Calculated properties

Compound  Space group  Case  Method  Remark  Result
alpha-aluminum(III) oxide  -  Tc substitutional on Al (Tc_Al), charge -1, spin 1/2, about C3 symmetry, nucleus: O with 3 Al at 1.79 to 1.92 Å and 1 Tc at 2.07 Å, 2.07 Å from the atom with the most spin, mean of 3 alike  r²SCAN on HSE06 geometries  in a test radical the isotropic part was over 25% off the all-electron value  isotropic ¹⁷O hyperfine constant A_iso -5.60 MHz; anisotropic part b of the ¹⁷O hyperfine interaction (A∥ = a_iso + 2b) -3.58 MHz
monoclinic HfO2  P21/c  C on O's site next to W on Hf's site, charge +1, spin 1/2, on the O site with 4 Hf at a mean 2.20 Å, about C1 symmetry, nucleus: O with 3 Hf at 2.03 to 2.14 Å, 2.9 Å from the atom with the most spin  DD-PBE0 on HSE06 geometries  this charge is never the stable one  isotropic ¹⁷O hyperfine constant A_iso -6.89 MHz; anisotropic part b of the ¹⁷O hyperfine interaction (A∥ = a_iso + 2b) -3.54 MHz; ¹⁷O quadrupolar coupling constant CQ -0.60 MHz; site spin magnetisation (Voronoi-cell integration) 0.024 electrons
HfZrO4  Pc  Mg on Hf's site next to Sr on Hf's site, polar orthorhombic phase, Hf and Zr in alternate (001) planes, charge -1, spin 1/2, about C1 symmetry, nucleus: O with 1 O at 1.33 Å, 1 Mg at 2.13 Å and 1 Zr at 2.27 Å, with the most spin  PBEsol on HSE06 geometries  this charge is never the stable one  isotropic ¹⁷O hyperfine constant A_iso -16.4 MHz; anisotropic part b of the ¹⁷O hyperfine interaction (A∥ = a_iso + 2b) -65.6 MHz; ¹⁷O quadrupolar coupling constant CQ -14.6 MHz; site spin magnetisation (Voronoi-cell integration) 0.382 electrons
monoclinic zirconium(IV) oxide  P2₁/c  complex of a Ti substitutional on Zr and an O monovacancy (Ti_Zr–V_O), charge +1, spin 1/2, on the O site with 3 Zr at a mean 2.09 Å, about C1 symmetry, nucleus: O with 1 Ti at 2.12 Å and 3 Zr at 2.14 to 2.25 Å, 2.12 Å from the atom with the most spin  PBEsol on HSE06 geometries  -  isotropic ¹⁷O hyperfine constant A_iso -3.34 MHz; anisotropic part b of the ¹⁷O hyperfine interaction (A∥ = a_iso + 2b) -2.66 MHz; ¹⁷O quadrupolar coupling constant CQ 0.27 MHz; site spin magnetisation (Voronoi-cell integration) 0.016 electrons
sinoite (disilicon dinitride oxide)  -  complex of antisite N on the O sublattice and antisite O on the N sublattice (N_O–O_N), charge -1, spin 1/2, about C1 symmetry, nucleus: O with 2 Si at 1.62 to 1.67 Å, part of the defect, 2.87 Å from the atom with the most spin  DD-PBE0 on HSE06 geometries  this charge is never the stable one  isotropic ¹⁷O hyperfine constant A_iso 0.30 MHz; anisotropic part b of the ¹⁷O hyperfine interaction (A∥ = a_iso + 2b) -0.16 MHz; ¹⁷O quadrupolar coupling constant CQ -5.05 MHz; site spin magnetisation (Voronoi-cell integration) 0.000 electrons
cubic yttrium sesquioxide  Ia3̄  complex of a Ge substitutional on Y and a Si substitutional on Y (Ge_Y–Si_Y), charge +1, spin 1/2, on the Y site with 6 O at a mean 2.28 Å and the Y site with 6 O at a mean 2.28 Å, about C1 symmetry, nucleus: O with 1 Ge at 1.82 Å and 2 Y at 2.24 to 2.30 Å, 1.82 Å from the atom with the most spin  HSE06  this charge is never the stable one  isotropic ¹⁷O hyperfine constant A_iso -45.9 MHz; anisotropic part b of the ¹⁷O hyperfine interaction (A∥ = a_iso + 2b) -15.3 MHz; ¹⁷O quadrupolar coupling constant CQ -5.55 MHz; EFG asymmetry parameter η 0.40; site spin magnetisation (Voronoi-cell integration) 0.092 electrons; atomic s spin population ρs (PAW sphere) 0.006 electrons
quartz (silicon(IV) oxide)  P3₂21  complex of a Ge substitutional on Si and a Mg substitutional on Si (Ge_Si–Mg_Si), charge -1, spin 1/2, about C1 symmetry, nucleus: O with 1 Ge at 1.74 Å and 1 Mg at 1.97 Å, with the most spin  HSE06  HSE06, which gave the structure, may spread the hole too far  isotropic ¹⁷O hyperfine constant A_iso -43.5 MHz; anisotropic part b of the ¹⁷O hyperfine interaction (A∥ = a_iso + 2b) -86.0 MHz; ¹⁷O quadrupolar coupling constant CQ 9.06 MHz; EFG asymmetry parameter η 0.70; site spin magnetisation (Voronoi-cell integration) 0.560 electrons; atomic s spin population ρs (PAW sphere) 0.009 electrons
rutile titanium(IV) oxide  P4₂/mnm  Ir substitutional on Ti (Ir_Ti), charge +1, spin 1, about D2h symmetry, nucleus: O with 3 Ti at 1.94 to 1.97 Å, 4.08 Å from the atom with the most spin, mean of 8 alike  HSE06  -  isotropic ¹⁷O hyperfine constant A_iso -0.41 MHz; anisotropic part b of the ¹⁷O hyperfine interaction (A∥ = a_iso + 2b) -0.45 MHz; ¹⁷O quadrupolar coupling constant CQ 1.70 MHz; EFG asymmetry parameter η 0.87; site spin magnetisation (Voronoi-cell integration) 0.004 electrons; p-projected spin magnetization within the atom's PAW sphere 0.003 electrons